Q: What does r2SCAN give for antimony interstitial in amorphous Si3N4 (charge 0, mean over cells) (remark: a learned potential made the glass)?
A: The Bader net charge q_B of Sb at the top of the migration barrier is 0.73 e.

Task: estimate the r2SCAN result for Sb migration by the vacancy mechanism in ZrC [Fm-3m] (on C's site, paired with a vacancy of C).
Answer: Bader charge on Sb at the saddle point -0.58 e, μ(Sb) at the transition state 0 μ_B, relaxation volume at the saddle point 30.0 Å^3, shortest Sb-C interatomic distance at the saddle point 2.12 Å and shortest Sb-Zr interatomic distance at the saddle point 2.62 Å

Task: estimate the r2SCAN result for a substitutional Sb impurity at the Si site in orthorhombic Si2Zr [Cmcm, #63] (the lowest of the inequivalent sites).
Answer: net Bader charge of antimony -0.55 e, local magnetic moment on Sb 0 μ_B, V_rel 10.0 Å^3, closest Sb-Si contact 2.74 Å and closest Sb-Zr contact 2.88 Å

Task: estimate the r2SCAN result for a substitutional Sb impurity at the Al site in cubic AlSc [Pm-3m, #221].
Answer: net Bader charge of antimony -1.80 e, local magnetic moment on Sb 0 μ_B, V_rel 7.9 Å^3, closest Sb-Sc contact 2.95 Å and closest Sb-Al contact 3.46 Å

Q: What does r2SCAN give for cleavage along a (111) plane doped with Sb at Si sites in cubic CoSi2 [Fm-3m, #225] (fluorite-type structure, 2.05 Sb per nm² or 1 per 4 primitive cells of the plane, neutral cell, cut between atomic planes 1.53 Å apart, with Si outermost on both sides, with Sb on the relaxed surface after cleaving)?
A: The net Bader charge of antimony is 0.25 e, the closest Sb-Co contact is 2.503 Å and the signed perpendicular distance Δz of Sb above the outermost atom of the host is 0.65 Å.

Q: What does r2SCAN give for one excess Sb atom in hexagonal B2Zr [P6/mmm, #191] (having taken the site of one B, which it pushed off)?
A: The net Bader charge of antimony is -0.75 e, the local magnetic moment on Sb is 0 μ_B, the V_rel is 33.2 Å^3, the closest Sb-B contact is 2.14 Å and the closest Sb-Zr contact is 2.68 Å.

Q: What does r2SCAN give for Sb migration by the vacancy mechanism in IrAl [Pm-3m] (on Al's site, paired with a vacancy of Al)?
A: The QTAIM charge of Sb in the ground-state configuration is 0.93 e, the magnetic moment of the antimony atom in the minimum-energy configuration is 0 μ_B, the relaxation volume in the lowest-energy state is 2.0 Å^3, the shortest Sb-Ir distance in the lowest-energy state is 2.60 Å and the shortest Sb-Al distance in the lowest-energy state is 3.05 Å.